Computed values

La2PbI2 [R-3m], ε_biax = +1% in the (001) plane by PET-OMat-S+D3(BJ) (machine-learned potential) -> strain energy 0.886 meV/atom, average in-plane stress (tensile positive) 0.361 GPa
TaMoCo4Al2 [P4/mmm], (001)-plane biaxial strain: +1.5%, cell clamped out of plane by GGA-PBEsol (remark: doubtful) -> strain energy 7.673 meV/atom
Ge3SnSe2Te2 [P4mm], under uniaxial strain of -0.8% in the [110] direction by PET-OMat-S (machine-learned potential) -> strain energy 0.735 meV/atom, stress along the uniaxial loading direction (positive for tension) -1.041 GPa
wurtzite-derived Mg2PN3, under uniaxial strain of +1.2% in the [010] direction by GGA-PBEsol -> strain energy 0.950 meV/atom, stress along the uniaxial loading direction (positive for tension) 2.443 GPa
L12 TiPd3, ε_biax = +1.2% in the (111) plane by LDA -> strain energy 5.491 meV/atom, average in-plane stress (tensile positive) 5.062 GPa
Co3Cu [P-6m2], ε_biax = +1.6% in the (0001) plane by MEAM (force field) -> strain energy 5.580 meV/atom, average in-plane stress (tensile positive) 4.804 GPa
HfZrTiNi4As3P [Pm], -2% biaxial strain in the (001) plane by r²SCAN -> strain energy 10.61 meV/atom, average in-plane stress (tensile positive) -5.649 GPa
TiFe2Al [P4/mmm], ε_biax = -0.75% in the (100) plane by EAM (force field) -> strain energy 0.440 meV/atom, average in-plane stress (tensile positive) -0.621 GPa
MnGaGe [P4/nmm], (001)-plane biaxial strain: +3.6%, cell clamped out of plane by WC -> strain energy 32.40 meV/atom, average in-plane stress (tensile positive) 8.962 GPa
PtAgCuAl [Pmmm], [010]–[100] shear strain: +1.5% by PET-OMat-S (machine-learned potential) -> strain energy 0.880 meV/atom, shear component of the stress tensor 1.255 GPa
Ag2InSeS2 [Cc], ε_biax = +1% in the (001) plane by MACE-MPA-0 (machine-learned potential) -> strain energy 1.041 meV/atom, average in-plane stress (tensile positive) 0.647 GPa
BaSrRhH5 [Imm2], under uniaxial strain of -1.2% in the [100] direction by MS2 -> strain energy 0.473 meV/atom, stress along the uniaxial loading direction (positive for tension) -0.609 GPa
stannite-type Cu2CdSnTe4, ε_biax = -2.4% in the (110) plane by r²SCAN -> strain energy 10.10 meV/atom, average in-plane stress (tensile positive) -2.195 GPa
InGeTe3 [P-31m], ε_biax = -0.5% in the (0001) plane by r²SCAN+rVV10 -> strain energy 0.537 meV/atom, average in-plane stress (tensile positive) -0.492 GPa
Lu2SSe2 [Immm], +2% uniaxial deformation along [001], cell otherwise fixed by SevenNet-0 (machine-learned potential) -> strain energy 1.625 meV/atom, stress along the uniaxial loading direction (positive for tension) 0.954 GPa
URuGa5 [P4/mmm], under uniaxial strain of +2.4% in the [001] direction by PET-OMat-S (machine-learned potential) -> strain energy 3.035 meV/atom, stress along the uniaxial loading direction (positive for tension) 2.214 GPa
HfSn2TiS8 [C2/m], (001)-plane biaxial strain: +3.6%, cell clamped out of plane by optPBE-vdW -> strain energy 16.70 meV/atom, average in-plane stress (tensile positive) 3.082 GPa
PbGe3SSe3 [Cm], under uniaxial strain of -2.25% in the [010] direction by r²SCAN+rVV10 -> strain energy 2.196 meV/atom, stress along the uniaxial loading direction (positive for tension) -1.272 GPa
CAuClSe [Cmcm], ε_biax = -1.5% in the (010) plane by SevenNet-0+D3(BJ) (machine-learned potential) (remark: doubtful: it relaxed to a cell whose proportions differ from the given one's by over 8%) -> strain energy 0.811 meV/atom, average in-plane stress (tensile positive) -0.253 GPa
Zr2Mo3WO16 [P1], ε_biax = -1% in the (001) plane by GGA-PBEsol -> strain energy 1.917 meV/atom, average in-plane stress (tensile positive) -2.102 GPa
Ga5AlAs4Sb2 [P3m1], ε_biax = +2.4% in the (0001) plane by PET-OMat-S (machine-learned potential) -> strain energy 11.20 meV/atom, average in-plane stress (tensile positive) 2.743 GPa
B11 TiAu [P4/nmm], +1.6% uniaxial deformation along [001], cell otherwise fixed by CHGNet 0.3.0 (machine-learned potential) (remark: doubtful: it relaxed to a cell whose proportions differ from the given one's by over 8%) -> strain energy 2.419 meV/atom, stress along the uniaxial loading direction (positive for tension) 2.689 GPa
CsKIn2F6 [R3], (10-10)-plane biaxial strain: +2.4%, cell clamped out of plane by CHGNet 0.3.0+D3(BJ) (machine-learned potential) -> strain energy 3.735 meV/atom, average in-plane stress (tensile positive) 1.267 GPa
Cr4BC [I422], (001)-plane biaxial strain: +1.6%, cell clamped out of plane by MACE-MPA-0 (machine-learned potential) -> strain energy 11.53 meV/atom, average in-plane stress (tensile positive) 12.35 GPa
D022 TaPd3 [I4/mmm], under uniaxial strain of +0.8% in the [100] direction by EAM (force field) -> strain energy -0.363 meV/atom, stress along the uniaxial loading direction (positive for tension) -0.891 GPa
La6GdSe8 [Fm-3m], ε_biax = -3.6% in the (001) plane by PET-OMat-S (machine-learned potential) -> strain energy 41.62 meV/atom, average in-plane stress (tensile positive) -6.831 GPa
MnFe14Si [Cmmm], under uniaxial strain of +0.75% in the [100] direction by PET-OMat-S (machine-learned potential) -> strain energy 0.278 meV/atom, stress along the uniaxial loading direction (positive for tension) 1.040 GPa
PdIn2Br4Cl2 [I4/mmm], -1.5% uniaxial deformation along [001], cell otherwise fixed by r²SCAN-L -> strain energy 1.113 meV/atom, stress along the uniaxial loading direction (positive for tension) -0.462 GPa
ordered Hf0.2Zr0.8N [I4/mmm], ε_biax = +1.5% in the (110) plane by PET-OMat-S (machine-learned potential) -> strain energy 8.774 meV/atom, average in-plane stress (tensile positive) 7.472 GPa
SrCu [R-3m], +1.5% biaxial strain in the (0001) plane by PET-OMat-S (machine-learned potential) -> strain energy 2.681 meV/atom, average in-plane stress (tensile positive) 0.904 GPa
Cr3Mo3Si2 [R-3], under uniaxial strain of -1% in the [1-100] direction by CHGNet 0.3.0 (machine-learned potential) -> strain energy 0.656 meV/atom, stress along the uniaxial loading direction (positive for tension) -1.599 GPa
Mg3BN3 [P4/mmm], +1.5% uniaxial deformation along [001], cell otherwise fixed by GGA-PBEsol -> strain energy 1.877 meV/atom, stress along the uniaxial loading direction (positive for tension) 3.905 GPa